Computed values

| crystal | symmetry | case | theory | remark | result |
|---|---|---|---|---|---|
| IrPtRh2 | I-4m2, #119 | - | LDA | doubtful: it includes the strain energy of another functional's geometry | formation energy 0.0 eV per atom |
| MnFe3Au2C2 | Pm | - | r2SCAN | - | mean distance from Mn to its 3 nearest neighbours 1.983 Å; mean distance from Fe to its 3 nearest neighbours 1.935 Å |
| I4KRb3 | Cmmm, #65 | ε_biax = -3% in the (001) plane | r²SCAN+D3(BJ)-ATM | without LO-TO splitting | highest zone-center phonon 125 cm⁻¹ |
| BaInLa2N | P4/mmm, #123 | - | PET-OMat-S (machine-learned potential) | - | shear modulus (Hill average) 26.91 GPa; Young's modulus (Hill average) 67.73 GPa; elastic constant C11 94.61 GPa; elastic constant C12 42.52 GPa; elastic constant C13 20.38 GPa; elastic constant C33 73.76 GPa |
| Ag2GeHgS2Te2 | C2, #5 | -3% strain applied along the [010] axis | HSE06 | - | theoretical smallest direct gap 0.745 eV |
| BaHfS3 | R-3c | - | r²SCAN+D3(BJ)-ATM | - | volume 24 Å³ per atom |
| AlInN3Sc | P3m1, #156 | ε_biax = -1% in the (0001) plane | r2SCAN | - | theoretical band gap 2.0 eV |
| AsBiSb2Y4 | Cmmm, #65 | ε_biax = -2.4% in the (001) plane | OFR2 | - | volume 27 Å³ per atom |
| BeGe2P4Pb | I-4, #82 | - | r2SCAN | - | formation energy 0.0 eV per atom |
| Be2S5SeZn4 | P3m1, #156 | - | r2SCAN | - | hole mass (harmonic mean over directions) 0.451 m_e |
| CdIn2SiAs4 | I-42m | - | LDA | - | volume 25 Å³ per atom |
| Co2Fe3 | C2/m | -2.4% biaxial strain in the (001) plane | r2SCAN | without LO-TO splitting | highest zone-center phonon 328 cm⁻¹ |